{"formula": "tetragonal Cs2CaI2Cl2", "sg": "I4/mmm", "xc": "WC", "volume per atom [Å³ per atom]": 44}